First-principles data

| compound | symmetry | system | method | remark | result |
|---|---|---|---|---|---|
| PdSi2 | Fm-3m, no. 225 | - | vdW-DF-C09 | - | theoretical band gap 0.00 eV |
| AgIn | P4/nmm, no. 129 | - | PBEsol | - | resistivity times mean free path, ρλ (along c) 9.678 10⁻¹⁶ Ω m² |
| K2Li2SnTe4 | Fmm2, no. 42 | +1.2% biaxial strain in the (001) plane | HISS | - | theoretical smallest direct gap 2.269 eV |
| Ag2Al | Cm, no. 8 | - | r2SCAN | - | density of states within about 0.2 eV of the Fermi level 0.268 states/eV per atom |
| Be2S2Se3Zn3 | R3m, no. 160 | - | PET-OMat-S (machine-learned potential) | - | bulk modulus 66 GPa |
| Zr2Ni2AlSb | I-42d | - | PET-OMat-S (machine-learned potential) | - | lowest optical phonon at the zone centre (negative if imaginary) 98.09 cm⁻¹ |
| MnMo2W | F-43m, no. 216 | - | PBEsol | - | lowest optical phonon at the zone centre (negative if imaginary) 137.4 cm⁻¹ |
| A15 GaNb3 | - | - | PBEsol | - | density of states within about 0.2 eV of the Fermi level 1.501 states/eV per atom |
| AlCu | P6/mmm, no. 191 | - | r2SCAN | - | density of states within about 0.2 eV of the Fermi level 0.265 states/eV per atom |
| Ga3AlN3Sb | Amm2 | - | WC | - | density of states within about 0.2 eV of the Fermi level 0.156 states/eV per atom |
| Cd4GeO8Sn | C2/m, no. 12 | +0.5% biaxial strain in the (010) plane | MACE-MPA-0 (machine-learned potential) | - | energy relative to the unstrained cell 0.411 meV/atom; mean in-plane stress, positive in tension 0.948 GPa |
| RbNaCdS2 | I-4m2 | - | PET-OMat-S (machine-learned potential) | - | lowest optical phonon at the zone centre (negative if imaginary) 27.76 cm⁻¹ |
| AlIrNbTi | F-43m, no. 216 | - | r2SCAN | not the ground state | energy of formation -0.59 eV/atom |
| AlAs3Ga3P | Amm2, no. 38 | - | LDA | - | volume 21.6 Å³/atom |
| InS2Sc | R-3m, no. 166 | - | LDA | - | mean electron mass 0.90 m_e |
| SiZr2 | I4/mcm, no. 140 | - | PBEsol | - | density of states within about 0.2 eV of the Fermi level 0.544 states/eV per atom; shear modulus (Hill average) 93.41 GPa; Young's modulus (Hill average) 227.5 GPa; elastic constant C11 233.9 GPa; elastic constant C12 78.42 GPa; elastic constant C13 83.21 GPa |
| AsZr2 | I4/mmm, no. 139 | -1% uniaxial strain along [001] | HSE06 | without LO-TO splitting | top optical phonon 290 cm-1 |
| Br5ClIn2 | P1, no. 1 | - | rVV10 | - | theoretical band gap 2.05 eV |
| CrN3NbW | P3m1, no. 156 | - | PBEsol | not the ground state; doubtful | energy of formation -0.73 eV/atom |
| Ce2N2Se | P-3m1 | -1% biaxial strain in the (0001) plane | PBEsol | - | volume 17.9 Å³/atom |
| As2NaO7Y | C2, no. 5 | - | r2SCAN | without LO-TO splitting | top optical phonon 913 cm-1 |
| BeCd2Zn2Te5 | R3m | on the lattice of BeHg2Zn2Te5 | r2SCAN | - | mean distance to the nearest neighbour 2.644 Å; mean distance from the Cd site to its 4 nearest neighbours 2.789 Å |
| Co2Cu2LaNi | Cccm, no. 66 | - | r2SCAN | - | volume 14.9 Å³/atom |
| Cd2Pb2SSe3 | Pm, no. 6 | +2.4% shear strain between [001] and [010] | HSE06 | - | theoretical band gap 0.99 eV |